DFT results

HO13P3Yb5 [P6_3] by GGA-PBEsol → PBEsol bandgap without the f bands for the valence state in the Hubbard-I approximation 4.6 eV